First-principles data

| Compound | Case | Functional | Remark | Last normal stress before it first gives way [GPa] |
|---|---|---|---|---|
| interstitial N at the Σ5 (310)[001] symmetric tilt grain boundary in bcc Mo | boundary decorated with one N atom per 0.31 nm², elongated along its normal at 0 K with the cross-section held fixed, bicrystal cell of 52 sites, smallest width 5.2 Å, interboundary distance 13 Å | RPBE | not checked against measurements | 16.8 |
| the Σ99 (771)[1-10] symmetric tilt grain boundary in fcc Cu | pulled along its normal at 0 K with the lateral lattice held, 66-site bicrystal 2.5 Å across at its narrowest with boundaries 12 Å apart, 450 eV cutoff | RPBE | not checked against measurements; a lower structure of the boundary exists | 7.1 |